First-principles data

According to r²SCAN, a neutral vacant cadmium site (VCd) in CdSiAs2 (space group P-4m2) (periodic cell with 32 atoms) has a mean outward shift of the defect site's first shell of neighbours of -0.298 Å and a largest shift of a host atom of 0.405 Å. At the r²SCAN level, a neutral vacant magnesium site (VMg) in HfIn2MgO6 (space group R3) (periodic cell with 40 atoms) shows a mean outward shift of the defect site's first shell of neighbours of 0.178 Å and a largest shift of a host atom of 0.237 Å. According to r²SCAN, a neutral vacant nitrogen site (VN) (next to 2 Hf and 4 Zr) in Zr3HfN2 (space group P-3m1) (periodic cell with 36 atoms) has a mean outward shift of the defect site's first shell of neighbours of 0.059 Å and a largest shift of a host atom of 0.084 Å. At the rVV10 level, neutral antisite sulfur on the molybdenum sublattice (SMo) in TaMo2TiS8 (space group P-6m2) (periodic cell with 36 atoms) shows a mean outward shift of the defect site's first shell of neighbours of 0.091 Å and a largest shift of a host atom of 0.165 Å.